Calculated properties

formula  space group  system  method  remark  Ar–Dy nearest-neighbour bond length for charge +2 [Å]  Ar–Dy nearest-neighbour bond length for charge +1 [Å]
Dy2O3  Ia-3, #206  point defect Ar_{i}  r²SCAN  the guest may have taken a host atom's site; this charge state isn't settled  2.57  2.52